First-principles data

Calculations on a V_As–2H complex near the Al$_{2}$O$_{3}$/As-terminated In$_{0.5}$Ga$_{0.5}$As(001) interface (1.1 Å into the In0.5Ga0.5As from interface 1, the upper As-terminated (001) face of In0.5Ga0.5As against Al2O3) with HSE06 (remark: one site in one model; this method missed its lab check) yield an isotropic In-115 hyperfine coupling constant of the atom with the largest spin density, charge state 0 of 4622.5 MHz. With PBEsol ΔSCF on r2SCAN geometries, we obtain for the Ti$_\text{Hf}$–Sc$_\text{Hf}$ pair in baddeleyite-type hafnium oxide (charge -1, atom: Ti with 7 O at 1.83 to 2.34 Å, part of the defect) (remark: such values missed their lab check, which had only other elements) a Ti 2p core-level binding energy shift relative to substitutional Ti on the Hf site in charge state 0 of -0.29 eV. With rev-vdW-DF2, we obtain for a MoSe$_{2}$ monolayer on a polar CuBiP$_{2}$Se$_{6}$ monolayer (2×2 on 1×1 cells, the polar layer strained to fit, the polar layer's dipole towards MoSe2, which lies on its side with the Cu) (remark: not checked against measurements; sensitive to the choice of valence shells) an energy per unit area required to separate the layers of 18.56 meV Å⁻² and a van der Waals gap (distance between facing atomic planes) of 3.290 Å. Calculations on an extra Ni atom in amorphous Zr2Al2O7 (charge +1, Fermi level at mid-gap, mean over cells' lowest sites) with DD-PBE0 on r2SCAN geometries (remark: not checked against measurements; a learned potential made the glass) yield a solution energy relative to a free Ni atom of -3.08 eV.